Simulation summary

When an O atom (bonded to O and Si of the surface) of adsorbed atomic O on SiO2 (amorphous, dried, strained and exposed Si, free OH: 1.4/nm²) (surface coverage 0.69 nm⁻²) is calculated with r2SCAN ΔSCF on r2SCAN+rVV10 geometries (remark: not checked against measurements; one small patch, and a learned potential made the glass; the surface is metastable, as it has a lower form; a bond of the surface opens), the O 1s CLS in the initial-state approximation, relative to O bonded to 2 H in an isolated H2O molecule is 2.33 eV.